DFT results

| Crystal | Symmetry | Case | Method | Remark | Result | experiment |
|---|---|---|---|---|---|---|
| NiAs-type TiS | - | zirconium on the titanium site (ZrTi), 1 out of 18 | DFT (PBEsol) | - | ΔE_sub 0.0 eV | - |
| Ir | - | - | DFT (r2SCAN) | - | unit-cell edge length a 3.853 Å | a = 3.83 Å |
| Ag4Si(110) surface | No. 114 | d_slab = 7.7 Å | v2-sregTM | - | E_vac − EF 4.3 eV | - |
| AlPSSe3 | No. 1 | iodine on the sulfur site (IS), 1 out of 8 | WC | - | total spin magnetic moment of the cell 1 μB; maximum atom-resolved spin moment 0.170 μB | - |
| Sc4FeCo3(100) surface | No. 139 | d_slab = 6.5 Å | hybrid DFT (HSE06) | doubtful: it includes the strain energy of another functional's geometry | specific surface energy 0.9 J m⁻² | - |
| ordered Ta0.25Nb0.75P2 | No. 1 | - | M06-SX | doubtful: it includes the strain energy of another functional's geometry | alloy formation enthalpy from the C2/m parent compounds NbP2 and TaP2 0.021 meV atom⁻¹ | - |
| KLaYMnO5 | No. 44 | - | HISS | doubtful: the cell and its end members may not have kept one structure | alloy formation enthalpy from the Immm parent compounds KY2MnO5 and KLa2MnO5 13.83 meV atom⁻¹ | - |
| Hf3RhCoCuAl3 | No. 174 | neutral cobalt-on-aluminum antisite defect (CoAl), supercell of 27 atoms | DFT (r2SCAN) | doubtful: the cells may be in different spin or electronic states, so their differences needn't come from the stated change | total spin magnetic moment of the cell 2.8 μB | - |
| Ni9Si2Sb | No. 123 | neutral vacancy on the antimony sublattice (VSb), supercell of 48 atoms | HISS | - | electronic DOS in a window of about ±0.4 eV centered on the Fermi energy 0.443 states/eV per atom | - |
| SrGe2As2 | R-3m | sheet, 1 layer | DFT (LDA) | - | ionisation energy 4.6 eV | - |
| AuTlBr4 | No. 12 | two-dimensional structure, 4L | HISS+SOC | - | ionisation energy 7.6 eV | - |
| Sc2RuZn2 | No. 139 | - | DFT (PBEsol) | - | single-crystal elastic constant C44 65.56 GPa; polycrystalline Poisson's ratio ν (Hill average) 0.272; longitudinal wave speed cL in a polycrystal 5.291 km s⁻¹; polycrystalline shear wave velocity 2.961 km s⁻¹; θD from the mean sound velocity 385.2 K | - |
| Nb4AlC2P(11-20) surface | No. 187 | d_slab = 7.9 Å | DFT (PBEsol) | - | specific surface energy 2.8 J m⁻² | - |
| BaSi2 | No. 191 | palladium on the silicon site (PdSi), 1 out of 24 | DFT (PBEsol) | doubtful | ΔE_sub -1.7 eV | - |
| Mo3S3SeTe2 | No. 8 | two-dimensional structure, 2L | r2SCAN+rVV10 | doubtful | effective mass of electrons 0.71 mₑ | - |
| TiTaFeCo | No. 216 | - | MACE-MPA-0 (machine-learned potential) | - | minimum optical phonon frequency ω_min at the Γ point (imaginary modes negative) 161.9 cm^-1 | - |
| Ca2NiTe4O10Cl2 | No. 2 | bismuth on the tellurium site (BiTe) (4-fold site), 1 out of 8 | TM | doubtful: it includes the strain energy of another functional's geometry | ΔE_sub 0.4 eV | - |
| Mg12CSe11 | No. 146 | well-separated dopants | DFT (r2SCAN) | - | total spin magnetic moment of the cell 4 μB; maximum atom-resolved spin moment 1.231 μB | - |
| Cs2LaLuS4 | P-3m1 | - | DD-r2SCANH | - | calculated largest energy gap near the Fermi level 3.898 eV; calculated occupied-unoccupied gap 3.898 eV | - |
| Mg4La2PtCu | Amm2 | (010) surface, 8.7 Å film | r2SCAN+SOC | - | calculated VBM–CBM gap 0.0 eV | - |
| A15 Nb3Al | No. 223 | - | DFT (PBEsol) | - | electronic DOS in a window of about ±0.4 eV centered on the Fermi energy 1.268 states/eV per atom | - |
| Lu2Zr2O7(110) surface | No. 12 | d_slab = 5.4 Å | hybrid DFT (HSE06) | - | electron affinity 2.7 eV | - |
| MgCd2ZnO4 | No. 65 | - | BLYP+D3 | - | G_VRH 44.84 GPa; polycrystalline Young's modulus (Hill) 118.0 GPa; polycrystalline Poisson's ratio ν (Hill average) 0.316; longitudinal wave speed cL in a polycrystal 5.140 km s⁻¹; polycrystalline shear wave velocity 2.667 km s⁻¹; θD from the mean sound velocity 383.3 K | - |
| NbNiSi | No. 129 | gallium on the silicon site (GaSi), 1 out of 8 | DFT (r2SCAN) | - | electronic DOS in a window of about ±0.4 eV centered on the Fermi energy 0.676 states/eV per atom | - |